Computed values

## intermetallic Mg3Gd2Co2 (C2/m, monoclinic)
MACE-MPA-0 (machine-learned potential) results
remark: without LO-TO splitting
ω_max(Γ): 246 cm-1

## ordered HgSnSe0.5Te1.5 (C2/m, monoclinic)
MACE-MPA-0 (machine-learned potential) results
remark: without LO-TO splitting
ω_max(Γ): 113 cm-1

## Ni5PdGe3 (Amm2)
MACE-MPA-0 (machine-learned potential) results
remark: doubtful: it relaxed to a cell whose proportions differ from the given one's by over 8%; without LO-TO splitting
ω_max(Γ): 285 cm-1

## intermetallic La2Li3AlPb4 (P-4m2, tetragonal)
PET-OMat-S (machine-learned potential) results
remark: without LO-TO splitting
ω_max(Γ): 447 cm-1